Calculated properties

Compound; Space group; System; Method; Result; measured
cubic BeCd3S4; P-43m; +0.5% biaxial strain in the (001) plane; r²SCAN; static εr 9.0; -
Ag3Al; R-3m; -; r²SCAN; "e-ph resistivity at 300 K (I ∥ ab) 5.473 micro-ohm cm; c-axis ρe-ph at 300 K 5.012 micro-ohm cm; electron-phonon coupling constant λ 0.273; electron mean free path at 300 K 23.44 nm"; Ag3Al (P4332): resistivity = 36.4 μΩ cm (298 K)
rhombohedral MoO12Y6; R-3; +4.5% shear strain between [11-20] and [1-100]; r²SCAN; "lowest zone-center optical phonon frequency (negative if imaginary) 106.5 cm-1; average high-frequency dielectric constant 4.459; long-wavelength refractive index n∞ averaged over polarisation directions 2.111"; -
trigonal MoNb2Ru9; P-3m1; -; SevenNet-0 (machine-learned potential); "transverse sound velocity vt of the polycrystalline aggregate 1.780 km/s; Debye temperature derived from elastic moduli 245.6 K"; -
V4CP2N; P-3m1; -; HSE06; electronic density of states near the Fermi level (within about 0.2 eV) 0.423 states/eV per atom; -
triclinic AlB2GaIn2N6; P1; at 1.5 GPa; PBEsol; "lowest zone-center optical phonon frequency (negative if imaginary) 116.7 cm-1; average high-frequency dielectric constant 5.914; long-wavelength refractive index n∞ averaged over polarisation directions 2.432"; -
NaBaAlH6; F-43m; -; PET-OMAD-S+D3(BJ) (machine-learned potential); "shear modulus (VRH average) 22.37 GPa; E_VRH 55.88 GPa; elastic stiffness c11 63.85 GPa; elastic stiffness c12 23.72 GPa; elastic stiffness c44 24.05 GPa; Poisson's ratio (Voigt–Reuss–Hill average) 0.249"; -
rhombohedral AuH2Rb; R-3m; -; HSE06; computed band gap 4.14 eV; -
tetragonal C5Si4Sn; I-4m2; -; PBEsol; V/N 11.3 Å³/atom; -
tetragonal nickel monogermanide; P4/nmm; -4.5% biaxial strain in the (110) plane, other dimensions held; HISS; "electronic density of states near the Fermi level (within about 0.2 eV) 0.199 states/eV per atom; average vF 8.784 10⁵ m/s; strain energy 84.94 meV per atom; mean in-plane stress (negative in compression) -27.60 GPa"; -
orthorhombic Ag2Pd5Pt; Immm; -; EAM (force field); "transverse sound velocity vt of the polycrystalline aggregate 1.938 km/s; Debye temperature derived from elastic moduli 263.4 K"; -
tetragonal As3Cs2K2Mg4Sb; I4mm; -1.5% biaxial strain in the (001) plane; PBEsol+D3(BJ); computed band gap 1.19 eV; -